We ran r2SCAN on an O atom (bonded to 2 In and 1 Ga at 1.81 to 2.13 Å) (the higher in coupling of 2 such) in amorphous InGaZnO_x (In/Ga/Zn molar ratio 2/2/1) (defect-free, quenched sample 3) (remark: such values missed their lab check; a learned potential made the glass) and found that its ¹⁷O NMR quadrupolar coupling parameter C_Q is 5.75 MHz and its electric-field-gradient (EFG) asymmetry η is 0.30.

We ran r2SCAN+rVV10//rev-vdW-DF2 on Mo–F bond cleavage in adsorbed MoF on Mo(111), leaving Mo* and F* (remark: the same calculation in rev-vdW-DF2 missed its lab check) and found that its activation barrier relative to the adsorbed reactant is 0.60 eV.

We ran r2SCAN with semicore states on an O atom (bonded to 4 In at 2.17 to 2.34 Å) in amorphous InGaZnO_x (In/Ga/Zn molar ratio 3/1/2) (defect-free, quenched sample 4) (remark: such values missed their lab check; a learned potential made the glass) and found that its ¹⁷O NMR quadrupolar coupling parameter C_Q is 2.22 MHz.

We ran HSE06 on a Hf atom (bonded to 6 O at 1.97 to 2.68 Å; 3.1 Å into the amorphous HfSiO4 from the interface) in a stack of Si(001) with an overlayer of HfSiO4 (remark: one small model of the interface) and found that its ground-state IAO charge of Hf is 1.64 e.

We ran HISS on Ru on Ga's site in zinc-blende GaAs [F-43m] (net spin 1 μB at charge 0 and 2 μB at charge -1) (remark: the spin is unsure; this method missed its lab check) and found that its (0/−) CTL above the VBM is 1.08 eV and its (0/−) CTL below the CBM is 0.64 eV.

When a vacuum-separated ZrO2 (011) slab containing 8 cation layers and constructed from the monoclinic structure (space group P21/c) (with 2 H2O taken up on each face per 38 Å² cell) is calculated with PBEsol on r2SCAN+rVV10 geometries (remark: not checked against measurements; sensitive to the arrangement of H), the magnitude of the vacuum-level step across the film is 0.01 eV.

We ran RPBE//r2SCAN+rVV10 on the reaction Br* + H* → HBr(g) (recombinative desorption) at two neighbouring rebonded atoms at a step's foot (Si-Br and Si-H) on stepped Si(001)-(2×1) with rebonded SB steps, Cl-terminated except at the reaction site (4.73 nm² cell) (remark: r2SCAN+rVV10 missed its lab check on barriers; the saddle may be that of another motion) and found that its barrier height is 2.67 eV, its Ea,rev (from adsorbed products) is 0.05 eV and its overall activation energy, largest rise from any state to a later one, with desorption included is 2.73 eV.

We ran r2SCAN+rVV10 on the band of the bend of OH bonded to two Al (the 3rd highest in wavenumber of 4 such; 2 modes per cell) at the reacting site after the step O-H* + MoOCl4 → O-MoOCl3* + HCl on hydroxylated α-Al2O3(0001) (15.3 bridging OH/nm²) (1.4 nm² cell) (remark: such values missed their lab check in r2SCAN+rVV10; the product may have lower forms; less sure, as it couples to atoms that were held) and found that its ω_harm (lowest mode of the band) is 835 cm^-1 and its position of the band's highest-lying mode in the harmonic approximation is 853 cm^-1.

When the reaction [C5H6O2]H* + Ru(EtCp)2 → [C5H6O2]Ru(EtCp)* + EtCpH (Ru(EtCp)2 = bis(ethylcyclopentadienyl)ruthenium) at a full inhibitor layer of acetylacetone (enol) (bound by Hacac → C5H7O2* + ½ H2; 2.5 per nm²) on clean Ru(0001) (1.57 nm² cell, gas at 10 Pa) is calculated with transition-state theory on r2SCAN+rVV10 (remark: not checked against measurements; with estimated vibrations), the log10 A (s⁻¹), reaction from the adsorbed state, 250 °C is 12.8 and the decadic logarithm of the rate coefficient in s⁻¹ for reaction out of the adsorbed state at 250 °C is -12.1.

When gaseous Ni(OH)2⁺ (cation of: dihydroxonickel) is calculated with ωB97M-V//ωB97X-D3(BJ), the spin multiplicity of the lowest electronic state is 4.

We ran PBE0-D3(BJ)//ωB97X-D3(BJ) on the YI⁺ + I + 2e⁻ channel in electron ionization of gaseous YI2 (remark: not checked against measurements; includes a large, rough spin-orbit shift) and found that its Eth (thermochemical, 0 K) is 10.00 eV.

We ran r2SCAN+rVV10 on Pt_2 cluster adsorbed on Pt(111) (lowest form found, unreacted with the surface) (remark: this method missed its lab check; the program warned about an electronic state) and found that its per-atom dissociation energy of the supported cluster into isolated adatoms is 0.16 eV, its energy to remove one atom from the cluster as an isolated adatom is 0.32 eV, its E/atom above the bulk metal is 1.11 eV and its binding energy per atom relative to free atoms (positive = bound) is 5.00 eV.

We ran optB88-vdW//rev-vdW-DF2 on the reaction AlH(CH3)2* → AlH(CH3)* + CH3* on Al/Sc-terminated Al3Sc(111) precovered with 16.4 Al per nm² (1.16 nm² cell) (remark: the same calculation in rev-vdW-DF2 missed its lab check on clean surfaces' barriers; the surface itself rearranges; an adsorbed state may be short-lived; counts from the reactant's rearranged layer) and found that its reverse activation energy relative to the separately adsorbed products is 0.92 eV.

When WRh3 [P63/mmc, #194] is calculated with r2SCAN (remark: not checked against measurements), the ρλ along the a axis at constant λ is 11.6 ×10⁻¹⁶ Ω m², the ρ₀λ product along c (constant mean free path approximation) is 8.23 ×10⁻¹⁶ Ω m² and the (ρ₀λ)_avg, average over transport directions, constant mean free path is 10.2 ×10⁻¹⁶ Ω m².

When the reaction [Fe(H2O)6]²⁺ + C3H3N2⁻ ⇌ [Fe(C3H4N2)(OH)(H2O)4]⁺ + H2O in aqueous solution (ligand, in any protonation state: imidazole) is calculated with r2SCAN-D4/SMD//B3LYP-D4 with 12 explicit outer waters (remark: the same calculation in ωB97M-V/SMD missed its lab check; the method's mean absolute error on like measurements is 1.9 log units), the binding constant expressed as log10 K at 25 °C is 12.2.

We ran a mean-field microkinetic model on rev-vdW-DF2 (worse than guessing on published processes) on thermal ALD of Rh on Rh(111) from Rh(EtCp)(chd), then chd (doses: 10 Pa for 2 s then 100 Pa for 10 s, with 5 s purges, chd: 1,3-cyclohexadiene) (remark: this model missed its lab check; the model has no sink for the precursor's carbon, so any that stays limits growth; no growth of Rh, with solid C favoured; that may be false, as this functional puts deposition too far uphill) and found that its net GPC (Rh, 100 °C) is 0.00 atoms/nm², its net GPC (Rh, 200 °C) is 0.00 atoms/nm², its net GPC (Rh, 300 °C) is 0.00 atoms/nm² and its net GPC (Rh, 400 °C) is 0.00 atoms/nm².